| compound | symmetry | case | method | remark | result |
|---|---|---|---|---|---|
| FeIr<sub>2</sub> | P-3m1, #164 | (11-20) face, d<sub>slab</sub> = 4.0 Å | r²SCAN | - | magnetic moment per atom 0.9 μ_B/atom |
| Sc<sub>3</sub>Te<sub>4</sub> | Pbam, #55 | S<sub>Te</sub> defect (4-fold site), 1 out of 16 | LDA | doubtful: it includes the strain energy of another functional's geometry | substitution energy -1.2 eV |
| Cu3AsSe4 | I-42m | Cl substituting for Se, 1 in 16 | PET-MAD-S 1.6 (machine-learned potential) | - | substitution energy -0.7 eV |
| FeRhCoGa | F-43m, #216 | - | LDA | doubtful: it includes the strain energy of another functional's geometry | formation enthalpy -0.2 eV per atom |
| In<sub>2</sub>SnTeO<sub>8</sub> | Cmmm, #65 | (100) face, d<sub>slab</sub> = 10.0 Å | HISS+SOC | - | CBM depth below vacuum 8.1 eV |
| HfTi<sub>3</sub>C<sub>2</sub>N<sub>2</sub> | Pmmm, #47 | O<sub>N</sub> defect (next to 2 Hf and 4 Ti), 25% O-doped | GGA-PBEsol | - | average DOS within approximately ±0.4 eV of the Fermi level 0.284 states/eV per atom |
| Mg<sub>2</sub>Pt<sub>3</sub>Si | R-3m, #166 | - | SevenNet-0 (machine-learned potential) | - | atomic volume 16 Å³ per atom |
| Rh<sub>2</sub>AgCu<sub>3</sub> | P4/mmm, #123 | - | HSE06 | - | average DOS within approximately ±0.4 eV of the Fermi level 0.477 states/eV per atom; spin polarization P close to the Fermi level -50.40 %; highest spin magnetic moment among all atomic sites 1.142 μB |
| HfZr3O8 | I-42m | neutral Hf interstitial, 24-atom cell | r²SCAN | - | median photon energy hν for optical transitions 2.073 eV |
| Pt<sub>2</sub>SSe<sub>2</sub>Te | Pm, #6 | - | HSE06+D3(BJ) | - | average DOS within approximately ±0.4 eV of the Fermi level 0.163 states/eV per atom |
| GeSi<sub>13</sub>C<sub>2</sub> | Cm, #8 | neutral v<sub>Si</sub> defect (site 8 of 10), calculated in a cell of 32 atoms | r²SCAN | - | average outward relaxation of the first-neighbor shell around the defect 0.107 Å; max. displacement of host atoms 0.549 Å |
| orthorhombic tungsten ditelluride | - | 2D sheet, 1L | rVV10 | - | formation enthalpy 0.1 eV per atom |
| Zr<sub>4</sub>RuAlC<sub>2</sub> | P-6m2, #187 | (11-20) face, d<sub>slab</sub> = 8.1 Å | GGA-PBEsol | - | E<sub>surf</sub> 2.1 J/m² |
| TiSi3TaC5 | P3m1 | neutral C vacancy (site 1 of 5), 40-atom cell | r²SCAN | - | average outward relaxation of the first-neighbor shell around the defect -0.139 Å; max. displacement of host atoms 0.207 Å |
| Ga<sub>8</sub>Te<sub>3</sub>Se<sub>3</sub>S<sub>2</sub> | Cm, #8 | Cd<sub>Ga</sub> defect (site 4 of 8), 1 out of 16 | r2SCAN+D3(BJ) | - | lattice parameter a 33.00 Å; unit-cell parameter b 3.878 Å; cell parameter along the c axis 6.673 Å; mean dopant-site bond length (CN = 4) 2.569 Å; atomic volume change ΔΩ/Ω<sub>0</sub> 0.005 % |
| Ti5As2S | Pbam | - | HSE06 | doubtful: it includes the strain energy of another functional's geometry | formation enthalpy -1.1 eV per atom |
| Sc4Pd4SnPb | P4/m | - | PET-OMat-S (machine-learned potential) | - | formation enthalpy -0.8 eV per atom |
| Ag<sub>2</sub>SnSiTe<sub>4</sub> | Fmm2, #42 | neutral Ag<sub>Sn</sub> defect, 32-atom host supercell, chemical potentials taken from the elemental phases | PET-OMat-S (machine-learned potential) | - | formation energy E<sub>f</sub> 0.2 eV |
| Cs<sub>2</sub>AgCuBr<sub>6</sub> | I4/mmm, #139 | (100) face, d<sub>slab</sub> = 14.8 Å | SOGGA | doubtful: it includes the strain energy of another functional's geometry | E<sub>surf</sub> 0.1 J/m² |
| La2YSb2 | P4/mbm | - | optPBE-vdW | - | average DOS within approximately ±0.2 eV of the Fermi level 1.118 states/eV per atom |
| bcc Fe | Im-3m | Li substituting for Fe, 1 in 32 | GGA-PBEsol | - | substitution energy 1.1 eV |
| InGaPSb | Cm | (010) surface, 4.2 Å film | HSE06 | - | CBM depth below vacuum 3.4 eV |
| Bi2Ge2O7 | C2/m | S substituting for O (site 2 of 3), 1 in 21 | HISS+SOC | - | theoretical largest E<sub>g</sub> near the Fermi energy 3.462 eV; theoretical energy gap between occupied and unoccupied states 3.462 eV |
| Pd<sub>3</sub>In | P6<sub>3</sub>/mmc, #194 | (0001) face, d<sub>slab</sub> = 15.9 Å | MS-PBEl | doubtful: it includes the strain energy of another functional's geometry | E<sub>surf</sub> 1.2 J/m² |
| silver thioarsenate (Ag<sub>3</sub>AsS<sub>4</sub>) | Pmn2<sub>1</sub>, #31 | Zn<sub>Ag</sub> defect (site 2 of 2), 1 out of 12 | GGA-PBEsol | - | theoretical largest E<sub>g</sub> near the Fermi energy 0.752 eV; theoretical energy gap between occupied and unoccupied states 0.000 eV |
| Ru<sub>2</sub>CoNi<sub>2</sub>Al<sub>5</sub> | P4mm, #99 | (110) face, d<sub>slab</sub> = 4.2 Å | LDA | - | average DOS within approximately ±0.2 eV of the Fermi level 0.963 states/eV per atom |
| La<sub>5</sub>NS<sub>4</sub> | I4/mmm, #139 | - | HISS | - | theoretical bandgap 0.0 eV |
| Al$_{3}$Cu$_{2}$ | P$\bar{3}$m1 | Bi replacing Al (11-fold site), substituted fraction x = 1/18 | r²SCAN | - | substitution energy 2.2 eV |
| PdNi<sub>2</sub> | P-3m1, #164 | (10-10) face, d<sub>slab</sub> = 4.5 Å | r²SCAN | - | mean nearest-neighbour distance 2.434 Å; separation of the film's two opposite outermost atomic planes 3.590 Å; minimum atomic pair distance r<sub>min</sub> 2.376 Å |
| NbWMo<sub>4</sub> | Cmm2, #35 | (100) face, d<sub>slab</sub> = 7.9 Å | GGA-PBEsol | - | average DOS within approximately ±0.2 eV of the Fermi level 0.881 states/eV per atom |
| BaAuAgGe<sub>2</sub> | I-4m2, #119 | neutral v<sub>Ge</sub> defect, 25-atom host supercell, chemical potentials taken from the elemental phases | r2SCAN+SOC | doubtful: it includes the strain energy of another functional's geometry | formation energy E<sub>f</sub> 1.0 eV |
| NaCoF3 | Pnma | (100) surface, 8.4 Å film | HSE06 | not the ground state | magnetic moment per atom 0.6 μ_B/atom |